DFT results

At the DFT (r2SCAN) level, Ca3AlAs3 [Pnma] shows an electron effective mass of 0.36 electron masses. According to r2SCAN+rVV10, Sc(NH3)Cl3 [P-1] has an electron effective mass of 6.60 electron masses. According to DFT (r2SCAN), cubic perovskite lead hafnate has an electron effective mass of 0.30 electron masses. At the r2SCAN+U+rVV10 level, C₂H₁₄CuF₈N₂O₄V₂ [P-1, #2] shows an electron effective mass of 21.00 electron masses. According to r2SCAN+rVV10, SnErCsI₆ [P312, #149] has an electron effective mass of 1.90 electron masses. At the DFT (r2SCAN) level, Ba₂NF [R3m, #160] shows an electron effective mass of 0.73 electron masses. According to DFT (r2SCAN), TiNa₈P₄ [Fd-3m, #227] has an electron effective mass of 4.50 electron masses. According to r2SCAN+rVV10, Sr₄SeS₃ [P4/mmm, #123] has an electron effective mass of 0.41 electron masses. According to DFT (r2SCAN), NaPdIO6 [P312] has an electron effective mass of 2.90 electron masses. At the r2SCAN+rVV10 level, Bi₂Sr₄S [Cmce, #64] shows an electron effective mass of 0.15 electron masses. At the DFT (r2SCAN) level, B2 quicklime shows an electron effective mass of 0.73 electron masses. In experiments on CaO (phase not stated), the electron mass is 0.5 m_e (700 K, Hall mobility). According to r2SCAN+rVV10, BaLiSbSe₃ [Pbam, #55] has an electron effective mass of 0.50 electron masses. At the DFT (r2SCAN) level, KRbSb₂O₄ [C2, #5] shows an electron effective mass of 0.79 electron masses. According to DFT (r2SCAN), TlThF5 [P21/c] has an electron effective mass of 2.20 electron masses. At the DFT (r2SCAN) level, NdSbO4 [P21/c] shows an electron effective mass of 0.57 electron masses. At the DFT (r2SCAN) level, Cu3(CO3)2(OH)2 [P21/c] shows an electron effective mass of 9.60 electron masses. According to r2SCAN+rVV10, C₆H₇BrO₄ [P2₁, #4] has an electron effective mass of 12.00 electron masses. At the r2SCAN+rVV10 level, CdLaKCl₆ [P-31c, #163] shows an electron effective mass of 2.20 electron masses. According to DFT (r2SCAN), ZrAg₃F₇ [Cm, #8] has an electron effective mass of 0.71 electron masses. At the DFT (r2SCAN) level, Nb₃Li₂NaN₆ [C2/m, #12] shows an electron effective mass of 0.65 electron masses. According to r2SCAN+rVV10, C₅H₉Br₃O₂ [P2₁/m, #11] has an electron effective mass of 2.10 electron masses. At the r2SCAN+rVV10 level, TiPbLi₂Cl₈ [P-1, #2] shows an electron effective mass of 2.20 electron masses. According to DFT (r2SCAN), Ga₅CuS₈ [P-42m, #111] has an electron effective mass of 0.25 electron masses. According to r2SCAN+rVV10, C10H8Br4CdN2 [P21/c] has an electron effective mass of 6.10 electron masses.